Computed values

DyH2(111) deposited on ZnSe2(100) | r2SCAN+rVV10 (remark: this method failed a lab check: work of separation) | work of interfacial separation: 2.70 J/m²
Y(0001) on ScN(001) (rock salt structure) | r2SCAN+rVV10 (remark: this method failed its lab check) | work of separation (WoS): 1.76 J/m² | Wad (capped at 2γ_metal): 1.76 J/m² | equilibrium contact angle: 63 °